Calculated properties

We ran r2SCAN+U on sodium barium orthovanadate (NaBaVO4) in P-3m1 and found that its energy of formation is -2.70 eV/atom. We ran r2SCAN on the Li-Cu-Zn-In compound Li3Cu2ZnIn2 in I-4m2 and found that its energy of formation is -0.17 eV/atom. When the potassium erbium oxide KErO2 in R-3m is calculated with HSE06, the energy of formation is -2.88 eV/atom. When stannite-type copper cadmium tin selenide is calculated with PBE, the energy of formation is -0.37 eV/atom. We ran r2SCAN on the copper magnesium sulfide Cu2MgS2 in C2 and found that its energy of formation is -0.71 eV/atom. When Na2SiS3 in Cmc21 is calculated with r2SCAN, the energy of formation is -1.16 eV/atom. When the barium manganese nitride Ba3MnN3 in P63/m is calculated with r2SCAN, the energy of formation is -0.82 eV/atom. When the magnesium nickel oxide MgNi6O7 in R-3 is calculated with r2SCAN+U, the energy of formation is -1.50 eV/atom.